Simulation summary

When Fe2PtNi5 in Cmmm is calculated with MACE-MPA-0 (machine-learned potential), the lowest q = 0 optical phonon frequency ν_opt (minus sign if imaginary) is 117.6 cm-1.